Calculated properties

Compound & Symmetry & System & Method & Remark & Result \\
\hline
Ni$_3$Cu & C2/m & - & EAM (force field) & - & V/N 11 Å³ per atom \\
ZrVTe$_4$ & P-3m1 & 2:2 superlattice & r²SCAN+D3(BJ) & - & density ρ 6.462 g/cm3; average nearest-neighbor distance 2.807 Å; cell length a 3.862 Å; length of lattice vector c 25.96 Å; mean interatomic distance between zirconium and its 6 nearest neighbouring atoms 2.882 Å; mean interatomic distance between vanadium and its 6 nearest neighbouring atoms 2.735 Å \\
ordered Ba$_{0.5}$Sr$_{0.5}$FeCoP$_2$ & C222 & 1:1 superlattice & SOGGA & - & formation energy -0.9 eV atom⁻¹ \\
RhAuCd$_2$In$_2$ & P4/mmm & 2:2 superlattice & GGA-PBEsol & - & V/N 22 Å³ per atom \\
HgGeS & Pmmn & - & GGA-PBEsol & - & formation energy -0.2 eV atom⁻¹ \\
VSnO$_4$ & Cmmm & 1:1 superlattice & RPA@r²SCAN & - & formation energy -2.1 eV atom⁻¹ \\
MoWB4 & R-3m & 2 + 2 superlattice & r²SCAN & - & V/N 9 Å³ per atom \\
L12 Pt3Pb & Pm-3m & - & AM05 & - & density of electronic states g(E) within roughly 0.4 eV on either side of the Fermi level 0.357 states/eV per atom \\
SrAuAs & P63/mmc & - & r²SCAN & - & cell length a 4.487 Å; length of lattice vector c 8.538 Å; density ρ 8.019 g/cm3; average nearest-neighbor distance 2.846 Å; mean interatomic distance between strontium and its 12 nearest neighbouring atoms 3.357 Å \\
K$_2$FeRuO$_6$ & R-3m & 2:2 superlattice & GGA-PBEsol & - & formation energy -1.3 eV atom⁻¹ \\
V$_3$Mo$_3$Si$_2$ & R-3 & 2:2 superlattice & r²SCAN & - & V/N 14 Å³ per atom \\
Zr$_6$PtPd & Pm-3 & - & optB86b-vdW & - & density of electronic states g(E) within roughly 0.4 eV on either side of the Fermi level 1.150 states/eV per atom \\
CrFeIrPt & Pmm2 & 1 + 1 superlattice & MACE-MPA-0 (machine-learned potential) & not the ground state & compression modulus 205 GPa \\
Ni$_2$AlSiGe$_2$ & P1 & - & r²SCAN & - & formation energy -0.3 eV atom⁻¹ \\
Y$_4$CdPdAg$_2$ & P4/mmm & 1:1 superlattice & LDA (VWN) & - & density of electronic states g(E) within roughly 0.4 eV on either side of the Fermi level 0.763 states/eV per atom \\
Ba$_2$FeRuO$_6$ & Fm-3m & - & HSE06 & - & formation energy -2.0 eV atom⁻¹ \\